Simulation summary

Task: estimate the DFT (r2SCAN) result for an In atom (neighbours O at 2.12, 2.14, 2.15, 2.19, 2.29 and 2.45 Å; nearest metal Ga at 3.16 Å; 2.88 Å from the defect) at interstitial H (charge +1; as a hydroxyl; nearest metals Ga at 2.5 Å, Zn at 2.6 Å, Zn at 2.8 Å, In at 2.9 Å and In at 2.9 Å) in amorphous indium gallium zinc oxide with an atomic ratio of In:Ga:Zn = 2:3:1 (remark: such values missed their lab check, which had only other elements; a learned potential made the glass).
Answer: nuclear quadrupole interaction constant C_Q(¹¹⁵In) -176 MHz and EFG asymmetry parameter η 0.78

Task: estimate the ωB97M-V/SMD//B3LYP-D4 result for the fifth transition state in the aqueous cleavage of the Si-N bond of Si(NH2)2(OH)-NHSiH3 (a cluster model of silicon nitride) by HF (2 further explicit waters, etchant at 1 mol/L, associative path; at this point: H transfer).
Answer: bond order (Wiberg) of the Si–N linkage to the departing fragment 0.50, IAO partial charge of the central Si 1.81 e and IAO charge q(N) of the leaving atom -1.01 e

Q: What does DFT (r2SCAN) give for Be incorporated on the Ga sublattice (Be_Ga) in monoclinic Ga2O3 (Ga site, CN = 4 (O), d_avg = 1.84 Å, M = 1 μB (q = 0), 0 μB (q = -1))?
A: The mass-weighted lattice relaxation ΔQ between the 0 and -1 charge states is 2.12 amu^½ Å and the peak atomic displacement for the 0/-1 charge-state pair is 0.23 Å.

Q: What does PBEsol ΔSCF on r2SCAN geometries give for a Mo atom (bonded to 1 Ti at 2.59 Å, 10 Mo at 2.61 to 3.20 Å and 1 Si at 2.88 Å; bonded to the added Ti; in the electrode's outer plane) at Ti on Si's site (2.5 Å into the amorphous SiO2 from the electrode's outer plane) in a stack of sandwich of non-crystalline SiO2 between molybdenum (110) slabs enriched in oxygen by 1.8 atoms per nm² (remark: atoms' shifts narrowly missed their lab check; one small model of the interface; the stack has a lower, rebuilt form; includes a wider rearrangement of the stack)?
A: The Mo 3d5/2 CEBE (zero at EF, scale calibrated to one measured line) is 227.79 eV, the ΔBE of Mo 3d (reference: mean line inside the electrode, defect absent) is -0.34 eV, the initial-state (IS) core-level shift ΔEIS of Mo 3d, with the mean binding energy inside the electrode of the defect-free system taken as zero is -0.32 eV and the contribution of final-state effects to the molybdenum 3d XPS shift from the mean peak position inside the electrode of the defect-free system is -0.02 eV.

Task: estimate the HSE06-D3(BJ)//r2SCAN+rVV10 result for the reaction O-SiH2(NEt2)* + H2O2 → O-SiH2(OOH)* + HNEt2 (co-reactant's ligand exchange; following O-H* + SiH2(NEt2)2 → O-SiH2(NEt2)* + HNEt2; the grafted Si is bonded to one O of the surface) on α-cristobalite SiO2(101) at a hydroxyl coverage of 4.9 nm⁻² (one OH per silanol Si) (simulation box cross-sectional area: 1.63 nm2) (remark: r2SCAN+rVV10 missed its lab check on barriers; other bonds change too).
Answer: ΔE‡, largest minimum-to-saddle rise 0.52 eV, energy of the transition state with respect to the infinitely separated reactants -0.11 eV, back-reaction barrier, largest climb from a minimum to a saddle point 0.91 eV and effective activation barrier E_eff (maximum height of any state above any preceding state, desorption included) 0.80 eV

Task: estimate the ωB97M-V//ωB97X-D3(BJ) result for the gas-phase dissociation ScCp2Br⁻ → ScCpBr⁻ + Cp (remark: not checked against measurements; a ground state's spin is unsure).
Answer: ΔE_diss(0 K) 4.44 eV

Q: What does DFT (r2SCAN) give for the Cl-F pair (both atoms off-center substitutionals on Ru sites) in Ru in P63/mmc, no. 194 (96-site cell, pair separation 2.58 Å (lattice sites 2.71 Å apart), no host neighbours in common, CN(Cl–Ru) = 4, CN(F–Ru) = 3)?
A: The change in total relaxation volume on association of the two defects is -1.3 Å^3, the maximum displacement d_max of the host atoms is 0.11 Å, the net Bader charge of chlorine is -0.49 e, the shortest chlorine-ruthenium distance is 2.38 Å, the displacement of Cl from the ideal lattice site is 0.86 Å and the net Bader charge of fluorine is -0.70 e.

Q: What does DFT (r2SCAN) give for an added fluorine atom in amorphous Ru72B28 (ensemble average over cells, no zero-point contribution) (remark: not checked against measurements; a most stable site has a host atom moved to another place, and a lower one may have been missed; a site's energy may be too low, if the glass itself settled; a learned potential made the glass)?
A: The dissolution energy per atom from gaseous F2 at the most stable site is -0.82 eV.